Simulation summary

When the gas-phase dissociative electron attachment e⁻ + AlCl(NEtMe) → AlCl + NEtMe⁻ is calculated with CCSD(T)//ωB97X-D3(BJ) (remark: not checked against measurements), the 0 K thermochemical limit for the reaction is 1.27 eV.

When the electron-induced dipolar dissociation of gaseous ZrH₂F₂ into F⁻ and ZrH₂F⁺ is calculated with r²SCAN-D4//ωB97X-D3(BJ) (remark: not checked against measurements), the 0 K thermochemical limit for the reaction is 11.16 eV.

We ran ωB97M-V//ωB97X-D3(BJ) on the gas-phase ion-pair formation e⁻ + Rh(hfac)(CO)2 → Rh(hfac)(CO)⁻ + CO⁺ + e⁻ (hfac: hexafluoroacetylacetonato) (remark: not checked against measurements) and found that its 0 K thermochemical limit for the reaction is 13.99 eV.

When the gas-phase dissociative ionization e⁻ + GaMe(PH3) → GaMe + PH3⁺ + 2 e⁻ is calculated with CCSD(T)//ωB97X-D3(BJ) (remark: not checked against measurements), the 0 K thermochemical limit for the reaction is 9.91 eV.

When the appearance of H⁺ from gaseous BaH₂ under electron impact (co-products: BaH + 2 e⁻) is calculated with PBE0-D3(BJ)//ωB97X-D3(BJ) (remark: not checked against measurements), the 0 K thermochemical limit for the reaction is 15.96 eV.

When the reaction CF₂=CH(g) + e⁻ → C₂HF⁺(g) + F(g) + 2e⁻ (parent molecule: 2,2-difluorovinyl radical) is calculated with CCSD(T)//ωB97X-D3(BJ) (remark: not checked against measurements), the 0 K thermochemical limit for the reaction is 13.83 eV.

We ran ωB97M-V//ωB97X-D3(BJ) on the appearance of H⁺ from gaseous CHF₂CF₂ under electron impact (co-products: C₂F₄ + 2 e⁻) (parent molecule: 1,1,2,2-tetrafluoroethyl radical) (remark: not checked against measurements) and found that its 0 K thermochemical limit for the reaction is 15.53 eV.

When the electron-induced dipolar dissociation of gaseous IrF₃Cl into Cl⁻ and IrF₃⁺ is calculated with r²SCAN-D4//ωB97X-D3(BJ) (remark: not checked against measurements; includes a large, rough spin-orbit shift; a ground state's spin is unsure), the 0 K thermochemical limit for the reaction is 10.41 eV.

We ran CCSD(T)//ωB97X-D3(BJ) on the gas-phase dipolar dissociation e⁻ + Al(SH) → Al⁺ + SH⁻ + e⁻ (remark: not checked against measurements) and found that its 0 K thermochemical limit for the reaction is 7.61 eV.

We ran PBE0-D3(BJ)//ωB97X-D3(BJ) on the gas-phase dissociative ionization e⁻ + Co(CO)2(NO) → Co(CO)(NO)⁺ + CO + 2 e⁻ (remark: not checked against measurements) and found that its 0 K thermochemical limit for the reaction is 8.89 eV.

We ran PBE0-D3(BJ)//ωB97X-D3(BJ) on dissociative electron attachment to gas-phase ScCl₂I yielding ScCl₂⁻ + I (remark: not checked against measurements) and found that its 0 K thermochemical limit for the reaction is 2.27 eV.

When the gas-phase dissociative electron attachment e⁻ + BOBr → BBr⁻ + O is calculated with B2GP-PLYP-D3(BJ)//ωB97X-D3(BJ) (remark: not checked against measurements), the 0 K thermochemical limit for the reaction is 8.18 eV.

We ran PBE0-D3(BJ)//ωB97X-D3(BJ) on the appearance of H⁺ from gaseous MoO₂H under electron impact (co-products: MoO₂ + 2 e⁻) (remark: not checked against measurements) and found that its 0 K thermochemical limit for the reaction is 16.56 eV.

When the gas-phase dissociative electron attachment e⁻ + HNiPr2 → (CH3)2CHNHC(CH3)2 + H⁻ (parent molecule: diisopropylamine) is calculated with B2GP-PLYP-D3(BJ)//ωB97X-D3(BJ) (remark: not checked against measurements), the 0 K thermochemical limit for the reaction is 3.19 eV.

When the gas-phase dissociative ionization e⁻ + YCp → Y + Cp⁺ + 2 e⁻ is calculated with PBE0-D3(BJ)//ωB97X-D3(BJ) (remark: not checked against measurements; a ground state's spin is unsure; an atom's spin-orbit lowering may be too small), the 0 K thermochemical limit for the reaction is 12.21 eV.

We ran PBE0-D3(BJ)//ωB97X-D3(BJ) on the dissociation of an isolated GeCl₂Br₂ molecule into GeCl₂Br and Br⁻ upon capture of a free electron (remark: not checked against measurements) and found that its 0 K thermochemical limit for the reaction is -0.16 eV.

We ran ωB97M-V//ωB97X-D3(BJ) on the appearance of I⁺ from gaseous WI₆ under electron impact (co-products: WI₅ + 2 e⁻) (remark: not checked against measurements; far from the other functionals; includes a large, rough spin-orbit shift; the neutral has a lower form) and found that its 0 K thermochemical limit for the reaction is 10.52 eV.

When the electron-induced ion-pair dissociation of gaseous CoCl₂(OH₂) into H₂O⁺ and CoCl₂⁻ is calculated with ωB97M-V//ωB97X-D3(BJ) (remark: not checked against measurements), the 0 K thermochemical limit for the reaction is 10.64 eV.

When the gas-phase dissociative ionization e⁻ + SiH(vinyl) → Si(vinyl) + H⁺ + 2 e⁻ is calculated with B2GP-PLYP-D3(BJ)//ωB97X-D3(BJ) (remark: not checked against measurements), the 0 K thermochemical limit for the reaction is 16.75 eV.

We ran ωB97M-V//ωB97X-D3(BJ) on the AsF₂⁺ + Br + 2e⁻ channel in electron ionization of gaseous AsF₂Br (remark: not checked against measurements) and found that its 0 K thermochemical limit for the reaction is 11.79 eV.

We ran PBE0-D3(BJ)//ωB97X-D3(BJ) on the gas-phase dissociative electron attachment e⁻ + Mo(iPrCp)2H2 → Mo(iPrCp)2H⁻ + H (remark: not checked against measurements) and found that its 0 K thermochemical limit for the reaction is 2.03 eV.

When the gas-phase dissociative ionization e⁻ + Si(NH2)(OMe) → Si(NH2) + OCH3⁺ (rearranged) + 2 e⁻ is calculated with PBE0-D3(BJ)//ωB97X-D3(BJ) (remark: not checked against measurements), the 0 K thermochemical limit for the reaction is 11.72 eV.

When the process e⁻ + V(NH₂)₂ → V(NH₂)⁻ + NH₂ (DEA, gas phase) is calculated with B2GP-PLYP-D3(BJ)//ωB97X-D3(BJ) (remark: not checked against measurements), the 0 K thermochemical limit for the reaction is 3.19 eV.

When the gas-phase dissociative electron attachment e⁻ + BMe2(NMe2) → BMe(NMe2) + CH3⁻ is calculated with PBE0-D3(BJ)//ωB97X-D3(BJ) (remark: not checked against measurements), the 0 K thermochemical limit for the reaction is 4.28 eV.

When the gas-phase dissociative ionization e⁻ + n-C3F7I → CF3CFCF2I⁺ (rearranged) + F + 2 e⁻ (parent molecule: heptafluoro-1-iodopropane) is calculated with B2GP-PLYP-D3(BJ)//ωB97X-D3(BJ) (remark: this method's mean absolute error is over its lab check's limit), the 0 K thermochemical limit for the reaction is 13.15 eV.

When electron-impact ion-pair formation from gas-phase Cu(OH)₂ yielding Cu(OH)⁺ and OH⁻ is calculated with CCSD(T)//ωB97X-D3(BJ) (remark: not checked against measurements), the 0 K thermochemical limit for the reaction is 10.53 eV.

When the gas-phase ion-pair formation e⁻ + AlMe(NHMe) → AlMe⁺ + NHMe⁻ + e⁻ is calculated with ωB97M-V//ωB97X-D3(BJ) (remark: not checked against measurements), the 0 K thermochemical limit for the reaction is 9.85 eV.

When dissociative electron attachment to gas-phase ReO₂(OH) yielding ReO(OH)⁻ + O is calculated with B2GP-PLYP-D3(BJ)//ωB97X-D3(BJ) (remark: not checked against measurements), the 0 K thermochemical limit for the reaction is 5.43 eV.

We ran ωB97M-V//ωB97X-D3(BJ) on the gas-phase ion-pair formation e⁻ + SiMe3F → SiMe2F⁺ + CH3⁻ + e⁻ (remark: not checked against measurements) and found that its 0 K thermochemical limit for the reaction is 10.67 eV.

We ran ωB97M-V//ωB97X-D3(BJ) on the gas-phase dissociative ionization e⁻ + BH(NEt2) → BH⁺ + NEt2 + 2 e⁻ (remark: not checked against measurements) and found that its 0 K thermochemical limit for the reaction is 14.26 eV.

We ran PBE0-D3(BJ)//ωB97X-D3(BJ) on the gas-phase dissociative electron attachment e⁻ + AlMe3(OH2) → AlMe2(OH2)⁻ (as loosely held pieces) + CH3 (remark: not checked against measurements) and found that its 0 K thermochemical limit for the reaction is 2.76 eV.

We ran ωB97M-V//ωB97X-D3(BJ) on the neutral F loss channel in DEA to gaseous (COF)₂ leaving OCFCO⁻ as a loosely bound complex (parent molecule: oxalyl fluoride) (remark: not checked against measurements) and found that its 0 K thermochemical limit for the reaction is 2.52 eV.